CsGeI₃ (cesium germanium iodide) (Amm2, orthorhombic) was studied in HSE06 with spin-orbit coupling, where its overall share of the conduction edge's spins on one axis in HSE06 equals 97 %, its excess of the least direct gap over the band gap with spin-orbit coupling in HSE06 equals 0.01 eV and its valley splitting of the valence edge in HSE06 equals 0.000 meV.

Within HSE06 with spin-orbit coupling, Rb3NaPb4O6 (R3) is found to have an overall share of the conduction edge's spins on one axis in HSE06 of 46 %, an excess of the least direct gap over the band gap with spin-orbit coupling in HSE06 of 0.01 eV and a valley splitting of the valence edge in HSE06 of 0.000 meV.